Calculated properties

DFT (PBEsol) predicts that the band of the C-H stretch of CH bonded to two C and Hf (10 modes per cell) at the reacting site after the step O-H* + HfCp2Cl2 → O-Hf(C5H5)2Cl* + HCl on (101) surface of α-cristobalite SiO2 with 4.9 Q³ silanols/nm² (1.6 nm² supercell) (remark: not checked against measurements; the product may have lower forms; rough, from few k-points) has an IR intensity per cell summed over both in-plane directions of 72 km/mol.
DFT (PBEsol) predicts that the band of the Si-H stretch of SiH bonded to Ge and two Si (one mode per cell) at the reacting site before the step Br* + H* → HBr(g) (at two bonded surface atoms (Ge-Br and Ge-H)) on otherwise hydrogen-terminated Si(110) surface (1.3 nm² supercell) (remark: not checked against measurements; rough, from few k-points) has an IR intensity per cell summed over both in-plane directions of 57 km/mol.
rev-vdW-DF2 gives the band of the Ga-O stretch of O bonded to Ga and Si (one mode per cell) at the reacting site after the step O-SiH2(NEt2)* + H2O → O-SiH2(OH)* + HNEt2 (earlier: SiH2(NEt2)2 binds at O-H and loses NEt2 as HNEt2) on InGaZnO4 (amorphous, surface OH: 6.9 nm⁻²) (1.2 nm² supercell) (remark: not checked against measurements; one small patch, and a learned potential made the glass; the product may have lower forms) an absolute IR intensity A per cell (E-field perpendicular to the surface) of 5.2 km/mol.